Calculated properties

Calculations on a freestanding sheet of trigonal TiSnPtSe₆ (#149) (2 layers) with r2SCAN+rVV10 yield an ionization potential (IP) of 5.97 eV.
With r2SCAN+D3(BJ), we obtain for a sheet of ScClI2 (C2/m) (2 layers) an ionization potential (IP) of 6.61 eV.
Calculations on a freestanding sheet of rhombohedral AgSCO₃F₃ (#148) (1 layer) with PBEsol+D3(BJ) yield an ionization potential (IP) of 6.20 eV.
With vdW-DF3-opt2, we obtain for the (010) surface of orthorhombic Ge₃Si (#25) (19.5 Å film, hydrogen-capped) an ionization potential (IP) of 4.36 eV.